Simulation summary

CdSnO3 (P21/m), (010) surface, 6.5 Å film by MACE-MPA-0 (machine-learned potential) -> surface formation energy 0.94 J m-2
Ta5Mo4 (I4/mmm), (100) surface, 9.6 Å film by r²SCAN -> surface formation energy 3.62 J m-2
W2MoGe3Si3 (I4mm), (110) surface, 6.9 Å film by r²SCAN -> surface formation energy 2.04 J m-2
(0 0 1)-oriented BNbW surface (Cmcm, #63), 4.7-Å-thick slab by r2SCAN+SOC -> surface formation energy 3.80 J m-2
(10-10)-oriented CuFe2Rh3 surface (P-3m1, #164), 10.8-Å-thick slab by MACE-MPA-0 (machine-learned potential) -> surface formation energy 2.03 J m-2
(1 0 0)-oriented CaGeIr2Si surface (P4/nmm, #129), 8.3-Å-thick slab by r2SCAN+D3(BJ)-ATM -> surface formation energy 1.59 J m-2
(0 1 0)-oriented ordered Ta0.6Nb0.4C surface (Immm, #71), 8.9-Å-thick slab by GGA-PBEsol -> surface formation energy 1.79 J m-2
(1 1 0)-oriented Ca2HN surface (Fd-3m, #227), 8.8-Å-thick slab by LDA (remark: doubtful: it includes the strain energy of another functional's geometry) -> surface formation energy 1.36 J m-2
(1 0 0)-oriented N4Sc4Zr surface (I4/m, #87), 10.7-Å-thick slab by HSE (remark: doubtful: it includes the strain energy of another functional's geometry) -> surface formation energy 1.98 J m-2
(1 0 0)-oriented MgO4Se surface (I-4, #82), 13.5-Å-thick slab by vdW-DF3-opt1 (remark: doubtful: it includes the strain energy of another functional's geometry) -> surface formation energy 0.42 J m-2
(11-20)-oriented Al3As2InSb2 surface (P3m1, #156), 4.2-Å-thick slab by MS-B86bl (remark: doubtful: it includes the strain energy of another functional's geometry) -> surface formation energy 0.38 J m-2
(1 0 1)-oriented FeGa2Ir3 surface (P4/mmm, #123), 5.7-Å-thick slab by GGA-PBEsol -> surface formation energy 2.38 J m-2
(0 0 1)-oriented FeSc4Te surface (C2/c, #15), 10.1-Å-thick slab by HSE (remark: doubtful: it includes the strain energy of another functional's geometry) -> surface formation energy 1.35 J m-2
(0 0 1)-oriented CuPd3Zn surface (Cmcm, #63), 8.1-Å-thick slab by r²SCAN -> surface formation energy 1.61 J m-2
(1 0 0)-oriented Ca4FeO5 surface (I4/m, #87), 7.3-Å-thick slab by GGA-PBEsol -> surface formation energy 0.95 J m-2
(0 1 0)-oriented AgBaSbSe3 surface (P21/m, #11), 4.2-Å-thick slab by r²SCAN -> surface formation energy 0.35 J m-2